Computed values

Compound; System; Functional; q_B(reacting Ti, TS) from Bader charge analysis [e]; q_B(reacting N, TS) from Bader charge analysis [e]; q_B(reacting C, TS) from Bader charge analysis [e]; q_B(reacting H, TS) from Bader charge analysis [e]
bare TiN(100) surface; "reaction GaMe3 → C3H8Ga* + H* (by C-H scission, with the H going to the surface's N; GaMe3 = trimethylgallium), 1.16 nm² supercell"; r2SCAN+rVV10; 1.88; -1.74; -0.82; 0.35